DFT results

r2SCAN meta-GGA run on monoclinic HfO2 in P21/c, interstitial N, net spin 0 μB at charge +1 and 1 μB at charge 0, in a metastable form at charge 0 (remark: such energies were too low in their lab check) finished: vertical optical transition energy for electron ionization at q = 0 = 4.23 eV